First-principles data

We ran ωB97M-V//ωB97X-D3(BJ) on gaseous Pt(CO)2(NMe3) (name: dicarbonyl(trimethylamine)platinum) and found that its C-centred 2p character of the orbital holding the additional electron in the fragmented anion is 64 %, its O-centred 2p character of the orbital holding the additional electron in the fragmented anion is 23 %, its excess-electron orbital weight outside the occupied shells of the isolated atoms (dissociated anion) is 13 % and its root-mean-square (RMS) radius of the attached electron's orbital in the fragmented anion is 2.4 Å.